Calculated properties

## Mg₆Ir₂Rh, slab model of the (0001) surface, about 8 Å thick (on the ordered crystal's own axes)
HSE06 hybrid DFT results
calculated VBM–CBM gap: 0.00 eV

## monoclinic Ta₉VMo₆ (Cm, no. 8), close pair
HSE06 hybrid DFT results
remark: doubtful: it includes the strain energy of another functional's geometry
pair association energy (negative favors association): -0.066 eV

## LiAuH2 (R-3m)
rev-vdW-DF2 results
hole effective mass mh* harmonically averaged over directions: 0.099 m_0

## LiH2SeI (Pmma), neutral I vacancy, 40-atom cell
HSE06 hybrid DFT results
average nearest-neighbor outward relaxation at the defect site: -0.312 Å
maximum host-atom displacement: 0.688 Å

## Rb5AuO2Po (P4/mmm), neutral O vacancy, 36-atom cell
r2SCAN+D3(BJ) results
calculated max. energy gap near EF: 0.656 eV
calculated HOMO-LUMO energy gap ΔEHL: 0.656 eV

## HfZrS₂Te₂, titanium atom occupying a hafnium lattice site (Ti_Hf) in a sheet, 1 in 6
GGA-PBEsol results
work function: 5.04 eV

## NbWS3Te (Pm), neutral Nb vacancy, 36-atom cell
rVV10 results
DOS near EF (about ±0.4 eV): 0.513 states/eV per atom

## cubic Fe₃PtN (Pm3̄m, no. 221)
PET-OMat-S (machine-learned potential) results
Hill shear modulus: 60.35 GPa
isotropic Young's modulus in the Voigt–Reuss–Hill (VRH) scheme: 162.4 GPa
elastic stiffness c11: 269.6 GPa
elastic stiffness c12: 128.1 GPa
elastic stiffness c44: 54.26 GPa
νH: 0.346